NaAu2Sn (Cmcm) by r2SCAN => magnetization M 0.0 μB/atom
FeNbV2O8 (Imm2) by r²SCAN+U (remark: the magnetic order is undecided) => magnetization M 0.0 μB/atom
Ti9N (P63/mmc) by r2SCAN => magnetization M 0.0 μB/atom
Cs5Co2O7 (Fmm2) by r²SCAN+U => magnetization M 0.0 μB/atom
Hf2FeCoAs2 (I-42d) by PBE => magnetization M 0.2 μB/atom
distrontium germanide (Fm-3m) by PBE => magnetization M 0.0 μB/atom
Hf2Zr2Zn3 (I4/mmm) by r2SCAN => magnetization M 0.0 μB/atom
Mn3Ti3O8 (P2/c) by r²SCAN+U => magnetization M 0.2 μB/atom